Calculated properties

| Compound | Space group | System | Method | Remark | Result |
|---|---|---|---|---|---|
| N on O's site in amorphous In-Ga oxide (In:Ga = 2:1) | - | Fermi level at the conduction band minimum, against ½N2 and ½O2 | HISS | a learned potential made the glass; not checked against measurements, and a related check on crystals missed | σ(E_f) over sites, q = +1 0.58 eV; σ(E_f) over sites, q = -1 0.28 eV |
| 3C-SiC | - | boron replacing silicon adjacent to phosphorus replacing silicon (BSi–PSi), ground-state structure at each charge state q | HSE06 hybrid DFT | not checked against measurements | algebraically smallest eigenvalue of P_ij, the elastic dipole tensor, in the 0 charge state (positive if the crystal expands) -13.4 eV; intermediate eigenvalue of the elastic dipole tensor in charge state 0 (positive for lattice expansion) -13.3 eV; elastic dipole tensor, max. principal value (q = 0, > 0 for expansion) -12.8 eV |
| amorphous Al2O3 with 7.2 OH/nm² | - | reaction acetone → C3H5O* + H* (as an enolate), in-plane cell area 1.11 nm² | optB88-vdW//r2SCAN+rVV10 | not checked against measurements; one patch of a glass that a learned potential made; other bonds change too; the slab has a lower form | reaction energy to the adsorbed products relative to the separated reactants (annealed surface) -0.72 eV |
| a 4-atom Pd cluster on Si(111), with one CH3 on each top Si atom | - | lowest form found, unreacted with the surface | DFT (PBEsol) | the same calculation in r2SCAN+rVV10 missed its lab check; may include a change of the surface itself; an atom lies within the surface; includes the cost of raising sunken adatoms to the surface; a much lower form may have been missed; rests on an intact structure that is metastable against reacting with the surface; a cluster reacted with the surface in this method; the flat form isn't level | cluster binding energy per atom vs. separated adatoms on the surface (positive = bound) -1.70 eV; adatom detachment energy (one atom, final state an isolated adatom) -1.54 eV |
| gas-phase reaction Zn(C2H5)F → ZnHF + C2H4 | - | - | CCSD(T)//PBE0-D3(BJ) | not checked against measurements | Δ_rH(298 K) 111.4 kJ/mol |
| atomic N adsorbed on Si0.5Ge0.5(100)-(2×1), with one Cl on each dimer atom | - | coverage of 0.82 × 10¹⁴ cm⁻² | r2SCAN+rVV10 | one random arrangement of the alloy; a bond of the surface opens | E_def(surface) 2.57 eV; E_int between the deformed adsorbate and surface -7.19 eV; nonlocal vdW term of the adsorption energy -0.10 eV; change in zero-point energy upon adsorption 0.10 eV; highest normal-mode wavenumber of the adsorbate in the harmonic approximation 811 cm⁻¹ |
| Cl + Ga system (two neutral atoms in free space) | - | lowest electronic state found, classical scattering, repulsive part of the potential, Ga projectile on a stationary Cl target, lab-frame energy | scalar-relativistic r2SCAN | not checked against measurements | nuclear stopping cross-section ε_n at an incident energy of 297 eV 443 eV Å²; nuclear stopping cross-section ε_n at an incident energy of 890 eV 772 eV Å²; nuclear stopping cross-section ε_n at an incident energy of 2967 eV 1340 eV Å²; nuclear stopping cross-section ε_n at an incident energy of 8900 eV 1920 eV Å² |
| 5-layer stack of WS2 in AbA BcB CaC AcA CaC stacking | - | site order: bottom to top, uppercase = anion | DFT-LDA | not checked against measurements; the LDA lacks long-range dispersion | interlayer binding energy per unit area per interface 12.39 meV/Å^2 |
| TiSi2 | Fddd, no. 70 | lanthanum replacing titanium (LaTi), chemical-potential range limited by precipitation of the pure elements or by vacancies forming spontaneously, without other compounds as competing phases | r2SCAN meta-GGA | not checked against measurements | E_sol(La), Ti-rich, μ_La = E_bulk(La) 4.58 eV; E_sol(La), Si-rich, μ_La = E_bulk(La) 2.99 eV |
| RuC | P-6m2, no. 187 | - | rev-vdW-DF2 | not checked against measurements; has imaginary modes | formation energy 0.58 eV/atom |
| gaseous SiH2(iPr) | - | name: dihydrido(isopropyl)silicon | ωB97M-V//ωB97X-D3(BJ) | - | EA_adiab 1.32 eV |
| bond scission of adsorbed AlH2I that gives AlH2* and I* on molybdenum (110) | - | - | RPBE//rev-vdW-DF2 | a bond is so stretched that an adsorbate may be little more than its pieces | reaction barrier measured from the adsorbed reactant 0.04 eV |
| gas-phase reaction [BeMe2]2 → 2 BeMe2 | - | - | ωB97M(2)//PBE0-D3(BJ) | not checked against measurements | dissociation enthalpy at 298 K 63.6 kJ/mol |
| WC | P-6m2, no. 187 | freestanding 0.76 nm thick membrane with (10-10) surface orientation, made, thickness: 6 atomic layers, surfaces: nonequivalent, top termination: C, temperature: 300 K, current direction: [0001] | r2SCAN meta-GGA | not checked against measurements; a lower magnetic state may have been missed; magnetic here, unlike the bulk, perhaps spuriously; functionals differ widely on its moments | conductance per unit width in the ballistic limit (Fermi energy shifted by -0.2 eV) 7.80 G₀/nm; conductance per unit width in the ballistic limit (Fermi energy shifted by -0.1 eV) 8.28 G₀/nm; conductance per unit width in the ballistic limit (Fermi energy shifted by +0.1 eV) 8.38 G₀/nm; conductance per unit width in the ballistic limit (Fermi energy shifted by +0.2 eV) 8.29 G₀/nm |
| elementary step SiCl3OH* + * → SiCl3* + OH* on tetragonal MoSi2(112) with Si termination | - | - | harmonic transition-state theory on r2SCAN+rVV10//rev-vdW-DF2 | the same calculation in rev-vdW-DF2 missed its lab check on barriers | log10 of the rate constant of the forward reaction in s⁻¹ at 200 °C 1.9; log10 of the rate constant of the forward reaction in s⁻¹ at 300 °C 3.6; log10 of the rate constant of the forward reaction in s⁻¹ at 400 °C 4.8; log10 k_b (s⁻¹ per site, unit coverages) at 300 °C -5.7; log₁₀ of the surface reaction probability per collision from the gas phase at 300 °C -8.5 |
| low quartz (SiO2) | - | platinum in an interstitial position (Pt_i), spin magnetic moments of 0 and 1 μB in charge states +2 and +1, respectively | DD-r2SCAN | a lower electronic state was found; such values missed their lab check | PL band width W(0 K) for electron capture by the +2 state 0.66 eV; free-to-bound emission linewidth at 0 K (hole capture in charge state +1) 0.55 eV |
| hydrogenated amorphous silicon carbonitride (a-SiCN:H, 39 at.% H, Si36N22C28H54 cell) | - | reaction Si-N + H2S → Si-SH + H-N of one molecule with one Si-N bond, single typical site: bond length 1.73 Å, Si under attack with 2 N and 2 C neighbors, departing N with 1 H and 2 Si neighbors at 121° and 123° to the bond | r2SCAN on r2SCAN+rVV10 geometries | barely checked against measurements; the glass is a bond-switching model; probably about 0.2 eV too low, to judge by coupled cluster on molecules; the attacked bond doesn't fully break | energy of the transition state with respect to the separated reactants (free molecule and glass) 1.83 eV; activation barrier ΔE‡ referenced to the molecule's most stable precursor state at the bond 1.84 eV |
| aluminum-doped β-Ga2O3 (C2/m) at a doping level of 9.5×10²⁰ cm⁻³ (2.5% of the gallium sites) | - | periodic supercell, dopant charge state q = 0, site next to 6 O, undoped r2SCAN cell parameters, site point group m, SOC not included | HSE06 on r2SCAN geometries | not checked against measurements | computed undoped host band gap 4.151 eV |
| alpha-TeO2 | - | molybdenum replacing tellurium (MoTe) | r2SCAN meta-GGA | - | net atomic charge of Mo from Bader analysis, defect charge state +2 2.77 e; net atomic charge of Mo from Bader analysis, defect charge state 0 2.76 e; net atomic charge of Mo from Bader analysis, defect charge state -1 2.55 e; net atomic charge of Mo from Bader analysis, defect charge state -2 2.33 e |
| one Br atom filling a single Si vacancy in the top atomic layer of the Si-terminated (011) facet of PtSi | - | unit cell with b < a < c, Br leaves the site during geometry optimization | RPBE on rescaled rev-vdW-DF2 geometries | the same calculation in rev-vdW-DF2 missed its lab check on pure metals; metastable, as the impurity lies lower away from the site | energy to replace one silicon atom with bromine, referred to gaseous HBr less half a molecule of H2 and to solid silicon -0.10 eV; segregation energy relative to the equivalent site 5.1 Å below the surface (negative if this site is favored) -3.75 eV |
| adsorbate-free Ru (0001) facet | - | surface Ru atom (bonded to 9 Ru, and to N of the adsorbate; 0.1 Å above the adsorbate-free surface's top heavy atom) beside reacted N2O (split into N2 (on Ru) and O (on Ru)), coverage 0.99 × 10¹⁴ cm⁻² | RPBE ΔSCF on r2SCAN+rVV10 geometries | other products may be lower | binding energy of the Ru 3d5/2 photoemission line (zero at the Fermi level, calibrated using one measured line) 279.94 eV; Ru 3d5/2 core-level shift with respect to the substrate line -0.05 eV |
| gas-phase formation of TaH(CH3)2Cl2 and AlH2(CH3) from Ta(CH3)3Cl2 and AlH3 via ligand exchange | - | - | r2SCAN-D4//ωB97X-D3(BJ) | not checked against measurements | Δ_rH(298 K) -8.3 kJ/mol |
| the product complex of the gas-phase ligand exchange Nb(N(CH3)2)5 + AlH3 → NbH(N(CH3)2)4 + AlH2(N(CH3)2) | - | singlet | PBE0-D3(BJ)//ωB97X-D3(BJ) | not checked against measurements | relative enthalpy at 298 K (vs. separated reactants) -169.4 kJ/mol |
| gaseous TiF2(OH)2 | - | name: difluorodihydroxotitanium | ωB97M-V//ωB97X-D3(BJ) | - | Ti(3d) character of the attached electron's orbital at the anion's equilibrium geometry 75 %; F(2p) character of the attached electron's orbital at the anion's equilibrium geometry 6 %; proportion of the added electron's orbital lying outside the occupied shells of the free atoms at the optimized anion geometry 10 %; root-mean-square (RMS) radius of the orbital occupied by the extra electron in the geometry-optimized anion 1.1 Å |
| Si2N2O with an amorphous structure | - | reaction Si-O + HCl → Si-Cl + H-O of one molecule with one Si-O bond, one site picked for a low-lying TS, d(Si–O) = 1.63 Å, ∠Si–O–Si = 122°, attacked Si bound to 3 O + 1 N, leaving O to 2 Si | r2SCAN on r2SCAN+rVV10 geometries | the same calculation in r2SCAN+rVV10 missed its lab check on reaction energies; a learned potential made the glass; the attacked bond doesn't fully break | energy change on reaction, starting from the free gas and the gas-free glass (negative when favoured) 0.38 eV |
| amorphous InGaZnO4 of low density (5.53 g/cm³) | - | Zn atom (bonded to 4 O at 1.87 to 2.10 Å), defect-free, quenched sample 1 | r2SCAN meta-GGA | such values missed their lab check; a learned potential made the glass; the sign means little, as η is near 1 | C_Q(⁶⁷Zn) 26.7 MHz; asymmetry η_Q of the quadrupole coupling tensor 0.93 |
| bare (111) face of copper | - | reaction C4H10O3P* → C4H9* + HO3P* at a full inhibitor layer of butylphosphonic acid (bound by BuPO3H2 → PC4H10O3* + ½ H2; 5.4 per nm²), in-plane cell area 1.48 nm² | r2SCAN+rVV10 | a surface atom is also pulled from its site; other bonds change too | transition-state Bader charge of the reacting Cu atom 0.70 e; transition-state Bader charge of the reacting C atom -0.22 e; transition-state Bader charge of the reacting P atom 3.01 e |
| CH3C(CH3)O on Si/Ti-terminated Ti5Si3(0001) | - | - | rev-vdW-DF2 | the program warned about an electronic state | closest C(ads)–Ti(surf) contact 2.18 Å; closest O(ads)–Ti(surf) contact 2.05 Å; internal C-C bond length of the adsorbate 1.52 Å; intramolecular C–O bond length of the adsorbed species 1.47 Å |
| pristine (10-10) face of GaN | - | ordered monolayer of the thiol C8H18S (R-SH → RS* + H*, R = octyl, H* on a surface anion), 2-molecule cell, 4.06 molecules/nm² | rev-vdW-DF2 | - | N_gauche in the tails 0 per cell; average number of molecule–surface bonds 1.5 per molecule; mean bond length between adsorbate S and surface Ga 2.42 Å |
| tetragonal polymorph of Hf0.5Zr0.5O2 (P42/nmc) with 12.5% of its cation sites taken by La and 12.5% by Ta | - | σ = 0, single SQS configuration, Hf12Zr12La4Ta4O64 | DFT (PBEsol) | not checked against measurements; the tetragonal cell is distorted, and is tetragonal only on average | computed E_gap (counting any defect levels) 3.60 eV |
| m-HfO2 | - | iron replacing hafnium (FeHf), charge -2, spin 2, about C1 symmetry, nucleus: O with 2 Hf at 1.99 to 2.01 Å and 1 Fe at 2.15 Å, 2.15 Å from the atom with the most spin | HSE06 hybrid DFT | - | a_iso(¹⁷O) -9.02 MHz; oxygen-17 anisotropic hyperfine constant b, defined by A∥ = a + 2b -2.00 MHz; e²qQ/h for ¹⁷O -0.50 MHz; asymmetry of the EFG tensor 0.43; net unpaired spin inside the atomic Voronoi polyhedron 0.050 electrons; s-orbital spin population in the atom's PAW sphere 0.004 electrons |
| non-crystalline In–Ga–Zn oxide with [In]:[Ga]:[Zn] = 1:1:2 | - | O atom (bonded to 2 In and 1 Ga at 1.86 to 2.13 Å), defect-free, melt-quenched sample 2 | HSE06 on r2SCAN geometries | such values missed their lab check; a learned potential made the glass | ¹⁷O quadrupole coupling C_Q (eQV_zz/h) 5.89 MHz |